DFT results

Q: What does PBEsol at r2SCAN's lattice give for a nearest-neighbor C_O–N_O pair in ferroelectric orthorhombic hafnia (charge -1, at a 4-fold site of O, C1 symmetry)?
A: The C–N bond length at the defect is 1.587 Å.

Task: estimate the ωB97M-V/SMD//B3LYP-D4 with no outer waters and a literature proton hydration energy result for the acid dissociation [Ce(C6H5O7)(H2O)5]⁺ ⇌ [Ce(C6H5O7)(OH)(H2O)4] + H⁺ in water (ligand, in any protonation state: citrate) (remark: this method missed its lab check; the method's mean absolute error on like measurements is 4.1 log units).
Answer: pKa (25 °C) 1.2 and standard reaction Gibbs energy at 25 °C 7.1 kJ mol⁻¹

Q: What does harmonic transition-state theory on RPBE//rev-vdW-DF2 give for the reaction CCC* → C2* + C* on Al-terminated D023-ZrAl3(110) (remark: the surface itself rearranges)?
A: The log10 k_fwd (s⁻¹) at 200 °C is -10.4, the log10 k_fwd (s⁻¹) at 300 °C is -6.2, the log10 k_fwd (s⁻¹) at 400 °C is -3.3 and the log10 kb (s⁻¹ per site, unit coverages) at 300 °C is 5.9.

Task: estimate the HISS result for an intact Si-O bond near the interface of nitrided SiO2 on Si(001) (0.9 Å into the amorphous SiO2 from interface 1, total charge 0, reaction: among the atoms of Si-O + H2O, a step that breaks O-H and forms Si-O and O-H) (remark: one path at one site in one model; a more direct path may be much lower; a higher saddle may be missing; the reactants have a lower arrangement; not checked against measurements).
Answer: activation energy of the forward reaction 2.24 eV

Task: estimate the HSE06 on r2SCAN geometries result for an O atom (bonded to 4 Zn; 3.14 Å from the defect) at an O vacancy (charge 0; the missing O was bonded to 2 Ga and 2 Zn; nearest metals Ga at 1.2 Å, Ga at 1.6 Å, Zn at 2.4 Å, Zn at 2.4 Å and Zn at 3.4 Å) in amorphous Ga-Zn oxide (Ga:Zn = 1:1) (remark: such values missed their lab check; a learned potential made the glass).
Answer: nuclear quadrupole coupling constant C_Q of ¹⁷O -1.56 MHz

Q: What does ωB97X-D3(BJ) give for gaseous Nb(O)HEt2⁺ (doublet, rearranged, cation of: diethylhydridooxoniobium)?
A: The Nb–O distance is 1.659 Å and the shortest Nb–C interatomic distance is 2.123 Å.

Task: estimate the ωB97M-V/C-PCM//B3LYP-D4 result for Si-Si bond cleavage in Si(SiH3)(OH)2-SiH3 (a cluster model of silicon) by HF2⁻ in aqueous solution (2 further explicit waters, etchant at 1 mol/L, associative path) (remark: this method missed its lab check).
Answer: Gibbs free energy barrier at 25 °C (largest rise from the reactants or any preceding minimum) 48.8 kJ mol⁻¹ and log10 of the per-bond transition state theory rate in s⁻¹ at 25 °C in 1 M etchant 4.2

Task: estimate the harmonic transition-state theory on rev-vdW-DF2 result for the reaction SiFN(CH3)2* → SiN(CH3)2* + F* on Co/Si-terminated CoSi2(110) (remark: this method missed its lab check on barriers; the surface itself rearranges).
Answer: log10 k_fwd (s⁻¹) at 200 °C 7.0, log10 k_fwd (s⁻¹) at 300 °C 8.4 and log10 k_fwd (s⁻¹) at 400 °C 9.4